Computed values

CTe2Y4 [C2/m]
functional: r2SCAN+rVV10
volume per atom: 25 Å^3/atom

LiMoCl6 [P1]
functional: r2SCAN+U+rVV10
volume per atom: 23 Å^3/atom